A neutral Al vacancy in SrLaAlO4 in I4mm was studied in DFT-r2SCAN, where its change of the net moment by a vacancy equals 1 μB.

Cu16In7Al8AsSe16S16 in P1, No. 1 was studied in r2SCANh, where its density equals 4.74 g/cm³ and its energy above competing phases equals 55 meV/atom.

Within HSE06, as a correction to r2SCAN+rVV10, the (100) surface of ordered Mg0.25Hg0.75Se in P-43m, No. 215 is found to have an ionisation energy by HSE06 of 5.90 eV and an electron affinity by HSE06 at the most stable face of 5.14 eV.

Interstitial B in Cu4Si in I4/m was studied in DFT-r2SCAN, where its binding energy of one added B atom equals -1.86 eV, its volume that one added B atom takes up equals 11.6 Å³ and its change of the cell's net moment with one B atom added equals 0.00 μB.